Computed values

With PBE+D3(BJ), we obtain for In$_{2}$Al$_{2}$N$_{3}$P (Pm) (remark: doubtful: it includes the strain energy of another functional's geometry) an enthalpy of formation of -0.31 eV atom⁻¹. With rev-vdW-DF2, we obtain for BiMnS$_{3}$ (C2/m) (ε$_{biax}$ = +0.75% in the (010) plane) a CBM effective mass of 0.59 m_0. With DFT (LDA), we obtain for AlInMnNi (P4/mmm) (ε$_{biax}$ = +3% in the (001) plane) a volume of 13.6 Å³ per atom. With MACE-MPA-0 (machine-learned potential), we obtain for TaVSe$_{5}$ (I4mm) (at 1 gigapascals) a volume of 36.4 Å³ per atom. Calculations on AlGaBi$_{2}$ (P4/mmm) with PET-OMAD-S (machine-learned potential) yield a bulk modulus of 49 GPa. Calculations on α-MgCl$_{2}$ (R-3m) with PBE+D3(BJ) yield a calculated minimum direct band gap of 5.561 eV. Measurements on it find a band gap of 9.2 eV. Calculations on AgAl3 (P4/mmm) with PET-OMAD-S (machine-learned potential) yield a volume of 16.1 Å³ per atom. With hybrid DFT (HSE06), we obtain for BaCaTi2O6 (P4/mmm) a calculated minimum direct band gap of 3.475 eV. Calculations on a sheet of MoSeTe with HSE06@PBE yield a calculated minimum direct band gap of 1.776 eV. Calculations on TaNbN$_{2}$ (P-6) (ε$_{biax}$ = +1.5% in the (0001) plane) with DFT-PBEsol yield a volume of 11.5 Å³ per atom. Calculations on WNbSe$_{4}$ (P-3m1) with PBE+D3(BJ) yield a DOS within ~0.4 eV of E$_{F}$ of 0.386 states/eV per atom. Calculations on SnHgSeTe (Pmm2) with PBE+D3(BJ) yield a calculated bandgap of 0.00 eV. Calculations on Ba$_{2}$ZrPbO$_{6}$ (P4/mmm) with SevenNet-l3i5 (machine-learned potential) yield a bulk modulus of 126 GPa. Calculations on body-centered cubic Pt with rSCAN yield a DOS within ~0.2 eV of E$_{F}$ of 0.915 states/eV per atom, a mean magnitude of the group velocity on the Fermi surface of 7.241 10⁵ m/s and a ΔE vs. HCP of 25.65 meV atom⁻¹. Calculations on NaH$_{6}$SO$_{6}$F (R3) with DFT-PBE yield a CBM effective mass of 0.68 m_0. With DFT (LDA), we obtain for TlBiS$_{2}$ (R-3m) (uniaxial strain ε = -3.6% along [11-20]) a strain energy of 6.187 meV atom⁻¹ and a uniaxial stress (+ tensile, − compressive) of -2.163 GPa. Calculations on CdS (F-43m) (constrained to the CdSe lattice) with DFT-PBE (remark: doubtful) yield a mean clamped-ion dielectric constant of 6.908 and an orientationally averaged refractive index in the long-wavelength limit of 2.628. In the lab, unstrained CdS (P63mc) shows an electronic permittivity of 5.3. In the lab, unstrained CdS (wurtzite, P63mc) shows a refractive index of 2.529. Calculations on 3R-WS$_{2}$ (R3m) with GW (G₀W₀@PBE) yield a calculated bandgap of 1.30 eV. Experiment gives WS2 (R3m) an optical gap of 2.07 eV (3R). Calculations on LaCo$_{2}$BiO$_{6}$ (R32) (constrained to the LaTi$_{2}$BiO$_{6}$ lattice) with DFT-PBEsol yield a calculated bandgap of 0.00 eV. Calculations on ScHS$_{2}$ (Cmc2$_{1}$) ((010) in-plane biaxial strain of +1.5%, no out-of-plane cell relaxation) with PBE+D3(BJ) yield a strain energy of 3.237 meV atom⁻¹ and a mean biaxial stress (tension positive) of 1.906 GPa. Calculations on Hg₂SbBr (R3m, No. 160) (constrained to the Hg₂AsBr lattice) with PBE+D3(BJ) yield a mean nearest-neighbour distance of 2.710 Å and a ⟨d⟩ from the Sb site to its 4 NNs of 2.638 Å. With MACE-MPA-0+D3(BJ) (machine-learned potential), we obtain for Sn$_{4}$S$_{7}$Se (R3m) (ε$_{biax}$ = +3.6% in the (0001) plane) a strain energy of 17.49 meV atom⁻¹ and a mean biaxial stress (tension positive) of 3.109 GPa. With HSE06@PBE, we obtain for Li4Br3Cl (Pm-3m) a calculated bandgap of 6.32 eV. With DFT-PBEsol, we obtain for Ge-I (remark: without LO-TO splitting) a highest-frequency Γ mode without LO–TO splitting of 286 cm^-1. Measurements on Ge (Fd-3m) find a highest zone-centre phonon of 301 cm⁻¹ (diamond type, Raman scattering).